DFT results

At the DFT-r2SCAN level, Ru_i in columbium (No. 229) (remark: not checked against measurements) shows a dissolution energy of Ru, referenced to bulk Ru of 2.27 eV.
According to optB86b-vdW on r²SCAN geometries, Ni_Ru in ruthenium monoaluminide (No. 221) (Δμ_i ≤ 0 and vacancy E_f ≥ 0 as the only bounds on the rich limits, no limits from other compounds) (remark: not checked against measurements) has a dissolution energy of Ni from bulk Ni (Ru-rich) of -0.32 eV and a dissolution energy of Ni from bulk Ni (Al-rich) of -1.57 eV.
According to r²SCAN on r²SCAN+rVV10 geometries, one N2 molecule in amorphous SiO2 with one OH group to six Si (modelled as Si36O75H6) (at one cell's lowest site, centred 3.21 Å from the nearest atom of the undisturbed glass, closest contact N to O 3.01 Å) (remark: not checked against measurements; the glass is a bond-switching model) has an energy of solution from the gas phase (negative if energetically favourable) of -0.08 eV.
At the rev-vdW-DF2 on r²SCAN+rVV10 geometries level, one N2 molecule in organosilicate glass (SiCOH) with two methyl groups to three Si (modelled as Si27C18O45H54) (at one cell's lowest site, centred 2.66 Å from the nearest atom of the undisturbed glass, closest contact N to H 2.67 Å) (remark: not checked against measurements; the glass is a bond-switching model) shows an energy of solution from the gas phase (negative if energetically favourable) of -0.14 eV.
At the RPBE on rescaled r²SCAN geometries level, N_i in nickel monoaluminide (No. 221) (lowest-energy site, N referenced to gas-phase N2) (remark: not checked against measurements) shows a solution energy without ZPE correction of 1.85 eV and a heat of solution with the ZPE correction calculated in r2SCAN of 1.87 eV.
According to r²SCAN+rVV10, one H2 molecule in a-SiCN:H with 39 at.% H (modeled as Si36N22C28H54) (most favorable site in one cell, center to nearest glass atom 2.2 Å before insertion, shortest contact after insertion 2.17 Å for H–H) (remark: not checked against measurements; the glass is a bond-switching model) has an energy of solution from the gas phase (negative if energetically favourable) of -0.12 eV and a change in zero-point energy on dissolution of 0.07 eV.
According to rev-vdW-DF2 on r²SCAN+rVV10 geometries, one Kr atom in hydrogenated amorphous silicon carbide (a-SiC:H, 42 at.% H, Si40C44H60 cell) (deepest energy well in a single cell, centered 1.64 Å from the closest atom of the undisturbed matrix, with a closest contact of 2.37 Å between Kr and H) (remark: not checked against measurements; the glass is a bond-switching model) has an energy of solution from the gas phase (negative if energetically favourable) of 0.75 eV.
At the rev-vdW-DF2 on r²SCAN+rVV10 geometries level, one CO molecule in Si4O5N2 in non-crystalline form (deepest energy well in a single cell, centered 2.68 Å from the closest atom of the undisturbed matrix, with a closest contact of 2.64 Å between C and O) (remark: not checked against measurements; a learned potential made the glass; for the intact gas, which may also react with the glass) shows an energy of solution from the gas phase (negative if energetically favourable) of -0.07 eV.
At the r²SCAN+rVV10 level, one Ar atom in amorphous Ta2O5 (at one cell's lowest site, centred 2.59 Å from the nearest atom of the undisturbed glass, closest contact Ar to O 2.76 Å) (remark: not checked against measurements; a learned potential made the glass) shows an energy of solution from the gas phase (negative if energetically favourable) of 0.17 eV and a change in zero-point energy on dissolution of 0.03 eV.
According to PBE0-D3(BJ) on r²SCAN+rVV10 geometries, one H2O molecule in amorphous SiO_x (x = 1.5) in a supercell of composition Si44O66 (deepest energy well in a single cell, centered 2.61 Å from the closest atom of the undisturbed matrix, with a closest contact of 1.98 Å between H and O) (remark: not checked against measurements; the glass is a bond-switching model) has an energy of solution from the gas phase (negative if energetically favourable) of -0.55 eV.
According to PBEsol on r²SCAN geometries, Hf on Si's site in TiSi2 (Fddd) (remark: not checked against measurements) has a solution energy of Hf relative to bulk Hf and bulk Si of 1.57 eV.
According to HSE06 on r²SCAN geometries, Ga interstitial in hydrogenated amorphous silicon carbonitride (a-SiCN:H, 39 at.% H) (q = +1, E_F = E_g/2 above the VBM, average of the lowest-energy sites of all cells) (remark: not checked against measurements; the glass is a bond-switching model; the glass settled further in some cells) has an incorporation energy relative to an isolated Ga atom of -1.24 eV.
According to r²SCAN+rVV10, one N2 molecule in SiO2 in a low-density amorphous state (deepest energy well in a single cell, centered 3.26 Å from the closest atom of the undisturbed matrix, with a closest contact of 3.26 Å between N and O) (remark: not checked against measurements; the glass is a bond-switching model) has an energy of solution from the gas phase (negative if energetically favourable) of -0.27 eV and a change in zero-point energy on dissolution of 0.02 eV.
According to DFT-r2SCAN, Cu_W in tungsten hemicarbide (No. 162) (remark: not checked against measurements) has a solution energy of Cu relative to bulk Cu and bulk W of 1.08 eV.
According to PBEsol on r²SCAN geometries, Ti on Co's site in CoSi2 (Fm-3m) (remark: not checked against measurements) has a solution energy of Ti relative to bulk Ti and bulk Co of 2.38 eV.
At the DFT-r2SCAN level, interstitially incorporated Au in amorphous Ni50Zr50 (initial guess: largest voids, structure relaxed, mean across sites) (remark: not checked against measurements; a learned potential made the glass) shows a dissolution energy relative to bulk Au of -0.63 eV.